Computed values

cubic Bi$_{2}$MgS$_{4}$ (Fd$\bar{3}$m) / r2SCAN+rVV10 / E(VB) − E(VB−1) 0.00 eV
Sm2B4O9 (P-1) / r2SCAN meta-GGA / E(VB) − E(VB−1) 0.07 eV
orthorhombic CsAg$_{2}$PS$_{4}$ (I222) / r2SCAN+rVV10 / E(VB) − E(VB−1) 0.87 eV
KBiHgBr6 (P312) / r2SCAN+rVV10 / E(VB) − E(VB−1) 0.01 eV
triclinic C$_{15}$H$_{12}$N$_{4}$O (P$\bar{1}$) / r2SCAN+rVV10 / E(VB) − E(VB−1) 0.00 eV
tetragonal NaLaNb$_{2}$O$_{7}$ (I$\bar{4}$m2) / r2SCAN meta-GGA / E(VB) − E(VB−1) 0.00 eV
monoclinic CaLa$_{2}$PdO$_{6}$ (P2$_{1}$/c) / r2SCAN meta-GGA / E(VB) − E(VB−1) 0.00 eV
monoclinic FeS$_{2}$ (C2/m) / r2SCAN meta-GGA / E(VB) − E(VB−1) 0.32 eV
orthorhombic LuSeF (Pnma) / r2SCAN meta-GGA / E(VB) − E(VB−1) 0.36 eV
hexagonal Nd(OH)$_{3}$ (P6$_{3}$/m) / r2SCAN meta-GGA / E(VB) − E(VB−1) 0.59 eV
tetragonal CsZrF$_{5}$ (P4/mmm) / r2SCAN meta-GGA / E(VB) − E(VB−1) 0.32 eV
orthorhombic SbOF$_{3}$ (Imma) / r2SCAN+rVV10 / E(VB) − E(VB−1) 0.45 eV
Ba2GeS5 (Cm) / r2SCAN+rVV10 / E(VB) − E(VB−1) 0.33 eV
cubic Cs$_{2}$LiTlBr$_{6}$ (Fm$\bar{3}$m) / r2SCAN+rVV10 / E(VB) − E(VB−1) 0.00 eV
C12H12Cl4N2Pt (P-1) / r2SCAN+rVV10 / E(VB) − E(VB−1) 0.03 eV
stannite Cu$_{2}$HgSiTe$_{4}$ / r2SCAN+rVV10 / E(VB) − E(VB−1) 0.00 eV
orthorhombic La$_{2}$AgBiS$_{5}$ (Pnma) / r2SCAN meta-GGA / E(VB) − E(VB−1) 0.12 eV
Pb3V2O8 (P21/c) / r2SCAN meta-GGA / E(VB) − E(VB−1) 0.00 eV
monoclinic TlScSiS$_{4}$ (P2$_{1}$/m) / r2SCAN meta-GGA / E(VB) − E(VB−1) 0.13 eV
orthorhombic Ca$_{5}$NbN$_{5}$ (Pbcm) / r2SCAN meta-GGA / E(VB) − E(VB−1) 0.00 eV
triclinic C$_{12}$H$_{12}$Br$_{3}$N$_{2}$Sb (P$\bar{1}$) / r2SCAN+rVV10 / E(VB) − E(VB−1) 0.21 eV
triclinic C$_{10}$H$_{7}$Br$_{5}$O (P$\bar{1}$) / r2SCAN+rVV10 / E(VB) − E(VB−1) 0.09 eV
monoclinic Ag$_{2}$Se$_{2}$O$_{7}$ (C2/m) / r2SCAN meta-GGA / E(VB) − E(VB−1) 0.18 eV
monoclinic Sr$_{2}$PdSn$_{2}$O$_{8}$ (C2/m) / r2SCAN meta-GGA / E(VB) − E(VB−1) 0.07 eV
Rb2PtSeS (Imm2) / r2SCAN+rVV10 / E(VB) − E(VB−1) 0.76 eV
monoclinic Ca$_{2}$SnO$_{2}$Se$_{2}$ (C2/m) / r2SCAN meta-GGA / E(VB) − E(VB−1) 0.28 eV
rhombohedral Tl$_{2}$BiInBr$_{6}$ (R3) / r2SCAN+rVV10 / E(VB) − E(VB−1) 1.10 eV
monoclinic La$_{3}$AuO$_{6}$ (P2/m) / r2SCAN meta-GGA / E(VB) − E(VB−1) 0.14 eV
KAg2IrCl6 (R-3, rhombohedral) / r2SCAN+rVV10 / E(VB) − E(VB−1) 0.01 eV
monoclinic AgGaSeS (Cc) / r2SCAN meta-GGA / E(VB) − E(VB−1) 0.23 eV
orthorhombic CsAuSe (Cmcm) / r2SCAN+rVV10 / E(VB) − E(VB−1) 1.20 eV
tetragonal BiThNTe$_{2}$ (P4/nmm) / r2SCAN+rVV10 / E(VB) − E(VB−1) 0.00 eV